{"compound": "HfZrO4", "space_group": "P21", "system": "In on Hf's site, an ordered alloy", "method": "r2SCAN with HSE06 band edges + a polaron self-interaction correction", "remark": "a charge may not be stable; this method missed its lab check on levels", "zero phonon line (electron capture at charge 0) [eV]": 4.87, "relaxation energy (electron capture at charge 0) [eV]": 1.14, "mean phonon energy (electron capture at charge 0) [meV]": 52, "lower bound on the Huang Rhys factor (electron capture at charge 0)": 21.9, "classical barrier to nonradiative capture (electron capture at charge 0) [eV]": 3.08, "emission width at 300 K (electron capture at charge 0) [eV]": 0.65}